Computed values

formula & symmetry & method & largest longitudinal piezoelectric stress constant [C/m2] & highest longitudinal piezoelectric charge constant d [pC/N] & highest piezoelectric d constant for shear deformation [pC/N] & abs(d_h) [pC/N] & max. longitudinal piezo voltage constant g [mV m/N] & max. thickness-mode k² [%] \\
\hline
Cr2CoSe3S & No. 8 & r2SCAN and HSE06 & 0.14 & 1.6 & 2.1 & 0.3 & 10.6 & 0.1 \\